Simulation summary

r2SCAN predicts that substitutional Sn on the Ni site at the Σ3 (112)[1-10] symmetric tilt grain boundary of CsCl-type NiAl (on the Ni site under the strongest compression, 1 solute/0.80 nm²) (remark: not checked against measurements) has a segregation energy from a substitutional site in bulk NiAl (negative if bound) of 0.27 eV.